formula & symmetry & case & method & result \\
\hline
Co2Ge & Pnma & As substituting for Ge, 25% As & DFT (PBEsol) & cell parameter a 4.989 angstrom; lattice parameter b 3.754 angstrom; lattice constant c 7.126 angstrom; mean dopant-site bond length (CN = 10) 2.433 angstrom; change in average atomic volume 0.362 % \\
rhombohedral AlInSe3 & #155 & - & PET-OMat-S+D3(BJ) (machine-learned potential) & volume 23.0 Å³ per atom \\
orthorhombic Ag3Cu3In2 & #25 & cadmium at the indium position (site 2 of 2), 12.5% Cd & DFT (PBEsol) & cell parameter a 3.343 angstrom; lattice parameter b 4.318 angstrom; lattice constant c 8.692 angstrom; mean dopant-site bond length (CN = 12) 2.856 angstrom; change in average atomic volume -0.124 % \\
monoclinic AlGa3GeO8 & #8 & neutral oxygen-site vacancy (site 4 of 8), 26-atom cell & HSE06@PBE & calculated width of the largest electronic gap close to EF 3.629 eV; calculated ε(lowest unoccupied) − ε(highest occupied) 3.629 eV \\